Calculated properties

RhCuGa₂ (space group Cmme) by r²SCAN => net magnetization 0.00 μB per atom
lanarkite (monobasic lead sulfate) by r²SCAN => net magnetization 0.00 μB per atom
BaAl₃Si (space group I4mm) by r²SCAN => net magnetization 0.00 μB per atom
La₅Ru₂ (space group C2/c) by r²SCAN => net magnetization 0.00 μB per atom
Sc₂CdC (space group P6₃/mmc) by r²SCAN (remark: the magnetic order is undecided) => net magnetization 0.18 μB per atom
CdSiN₂ (space group Pna2₁) by r2SCAN+D4 => net magnetization 0.00 μB per atom
SiAsN₃ (space group P2₁) by r²SCAN => net magnetization 0.00 μB per atom
CuHg₂GaSe₄ (space group I4̄) by r2SCAN+rVV10 => net magnetization 0.00 μB per atom
SrNiGe₂ (space group Cmcm) by r²SCAN => net magnetization 0.00 μB per atom
Pt₂InSb (space group P6̄m2) by r2SCAN+rVV10 => net magnetization 0.00 μB per atom
In₂S₅ (space group C2/c) by HSE06+D3 => net magnetization 0.00 μB per atom
iron distannide (space group I4/mcm) by r²SCAN => net magnetization 0.00 μB per atom
Ni₅Ge (space group Cmmm) by r²SCAN => net magnetization 0.35 μB per atom
In₃Se₂ (space group R3̄m) by rev-vdW-DF2 => net magnetization 0.00 μB per atom
Hg₂PbSiP₄ (space group I4̄) by HSE06 => net magnetization 0.00 μB per atom
paraelectric tin hypothiodiphosphate by r2SCAN+rVV10 => net magnetization 0.00 μB per atom